{"compound": "CH2C(O)CHC(CH2)O + O → CH2C(O)CHC(CH)O + OH reaction with all species adsorbed on Ru(0001)", "method": "harmonic transition-state theory on rev-vdW-DF2", "remark": "this method missed its lab check on barriers", "log₁₀(k_1/s⁻¹), forward step, per site with θ = 1 for each adsorbed reactant, T = 200 °C": -6.3, "log₁₀(k_1/s⁻¹), forward step, per site with θ = 1 for each adsorbed reactant, T = 300 °C": -2.9, "log₁₀(k_1/s⁻¹), forward step, per site with θ = 1 for each adsorbed reactant, T = 400 °C": -0.4, "log10 of the reverse rate constant in s⁻¹ at 300 °C, per site at unit coverages": 6.1}
{"compound": "MoH(CO)(a) → Mo(CO)(a) + H(a) on the Mo(110) facet", "method": "harmonic transition-state theory on optB88-vdW//rev-vdW-DF2", "remark": "the same calculation in rev-vdW-DF2 missed its lab check on barriers", "log10 of the forward rate coefficient in s⁻¹ at 200 °C": 8.7, "log10 of the forward rate coefficient in s⁻¹ at 300 °C": 9.5, "log10 of the forward rate coefficient in s⁻¹ at 400 °C": 10.1, "log10 of the reverse rate constant in s⁻¹ at 300 °C, per site at unit coverages": 11.0}